First-principles data

r2SCAN predicts that Ti on Al's site next to Y on Al's site in wurtzite AlN (P63mc) (charge +1) (remark: such values missed their lab check) has a ΔE_B(N 1s) w.r.t. perfect bulk (initial-state approx., 1 atom, 1.3 Å from defect center) of 0.86 eV, a ΔE_B(N 1s) w.r.t. perfect bulk (initial-state approx., 1 atom, 1.9 Å from defect center) of 1.29 eV, a mean initial-state N 1s binding energy shift of 2 atoms at 2.7 Å from the defect centre, relative to the pristine crystal of 0.00 eV, a mean initial-state N 1s binding energy shift of 2 atoms at 3.0 Å from the defect centre, relative to the pristine crystal of 0.94 eV, a mean initial-state N 1s binding energy shift of 2 atoms at 3.3 Å from the defect centre, relative to the pristine crystal of 0.62 eV and a ΔE_B(N 1s) w.r.t. perfect bulk (initial-state approx., 1 atom, 3.6 Å from defect center) of 0.11 eV.